Simulation summary

Formula; Space group; System; Functional; Remark; Result
ScAg5; C2/m; +2% biaxial strain in the (010) plane; PBEsol; doubtful; strain energy per atom 2.421 meV per atom
ReVS2Se2; P-6m2; -; HSE06; doubtful: it includes the strain energy of another functional's geometry; E_form -0.58 eV atom⁻¹
LiLu2NbO6; P21/c; biaxially strained by +1.6% in the (010) plane; HISS+SOC; -; calculated minimum direct energy gap 6.079 eV
YbPt; Pm-3m; -; HSE06; doubtful; calculated energy band gap 0.27 eV
Zr3Pt2NiSi3; P3m1; -; PBEsol; -; Debye temperature ΘD from the average sound velocity 373.2 K
SrRhIrGe2; I-4m2; +1% biaxial strain in the (110) plane; PBEsol; -; V/N 19.0 Å3/atom
MgHgSe2; Pm; -; HSE06; -; "density ρ 5.710 g/cc; average nearest-neighbour interatomic distance 2.602 Å"
TiSi2O6; C222; at p = 5 GPa; PBEsol; -; V/N 15.1 Å3/atom